DFT results

crystal & symmetry & method & interband ε2 (0.5 eV) & interband ε2 (0.75 eV) & interband ε2 (1 eV) & interband ε2 (1.25 eV) & interband ε2 (1.5 eV) & interband ε2 (2 eV) \\
\hline
SrPd$_{6}$Sb$_{4}$ & P$\bar{6}$m2 & r²SCAN & 90 & 61 & 30 & 27 & 18 & 11 \\